First-principles data

hybrid DFT (HSE06) predicts that CrPtS₄ (space group #10) ((100) in-plane biaxial strain of +1%) has a max. atomic spin moment ms of 2.801 Bohr magnetons.
rSCAN gives hercynite (iron aluminate) (+2% uniaxial strain parallel to [110]) a max. atomic spin moment ms of 3.580 Bohr magnetons.
LDA+U predicts that MnCl2 (space group P-3m1) (remark: not the ground state) has a max. atomic spin moment ms of 4.598 Bohr magnetons.
PBE+U gives a two-dimensional structure of CoVS₂Br₂ a max. atomic spin moment ms of 1.710 Bohr magnetons.
PBE+U gives K₂CoSe₂O₆ (space group #12) a max. atomic spin moment ms of 2.740 Bohr magnetons.
DFT (r2SCAN) predicts that Na₂V₆O₁₅ (space group #8) has a max. atomic spin moment ms of 0.910 Bohr magnetons.
DFT (r2SCAN) gives NaNi₄F₁₃ (space group #82) a max. atomic spin moment ms of 2.090 Bohr magnetons.
rev-vdW-DF2 gives MoReTe₄ (space group #187) (remark: doubtful) a max. atomic spin moment ms of 0.374 Bohr magnetons.
DFT (r2SCAN) predicts that Mn5SbCo2O12 (space group C2/m) has a max. atomic spin moment ms of 3.860 Bohr magnetons.
DFT (r2SCAN) predicts that Ba₃Mn₂O₇ (space group #139) has a max. atomic spin moment ms of 2.960 Bohr magnetons.
DFT (PBE) gives Sr4Co9In13 (space group P-6m2) a max. atomic spin moment ms of 1.100 Bohr magnetons.
PBE+U predicts that Ca₅Ni₂VO₁₀ (space group #139) has a max. atomic spin moment ms of 1.250 Bohr magnetons.